When YTh<sub>2</sub>Sb<sub>2</sub>Te (P3m1, trigonal) (species: O2) is calculated with r²SCAN, the energy released on O<sub>2</sub> uptake is 12.37 eV per molecule and the gravimetric O<sub>2</sub> uptake in the first step is 1.2 %. When AlTiO3 (Pnma, no. 62) (species: O2) is calculated with r2SCAN+U, the energy released on O<sub>2</sub> uptake is 8.32 eV per molecule and the gravimetric O<sub>2</sub> uptake in the first step is 3.3 %. When MnP-type PdGe (species: O2) is calculated with r²SCAN, the energy released on O<sub>2</sub> uptake is 5.35 eV per molecule and the gravimetric O<sub>2</sub> uptake in the first step is 8.9 %. We ran r²SCAN on Mg3In (I4/mmm) (species: O2) and found that its energy released on O<sub>2</sub> uptake is 11.77 eV per molecule and its gravimetric O<sub>2</sub> uptake in the first step is 4.3 %. We ran r²SCAN on PdCu<sub>4</sub>Al<sub>2</sub> (R-3m, rhombohedral) (species: O2) and found that its energy released on O<sub>2</sub> uptake is 9.96 eV per molecule and its gravimetric O<sub>2</sub> uptake in the first step is 1.4 %. We ran r²SCAN on SrLa<sub>3</sub>Si<sub>4</sub> (Amm2, orthorhombic) (species: O2) and found that its energy released on O<sub>2</sub> uptake is 10.97 eV per molecule and its gravimetric O<sub>2</sub> uptake in the first step is 2.6 %. We ran r2SCAN+rVV10 on K3BC2N2 (Imm2) (species: O2) and found that its energy released on O<sub>2</sub> uptake is 9.16 eV per molecule and its gravimetric O<sub>2</sub> uptake in the first step is 12.3 %. We ran r²SCAN on Os<sub>2</sub>AlSi (Fm-3m, cubic) (species: O2) and found that its energy released on O<sub>2</sub> uptake is 9.61 eV per molecule and its gravimetric O<sub>2</sub> uptake in the first step is 2.8 %.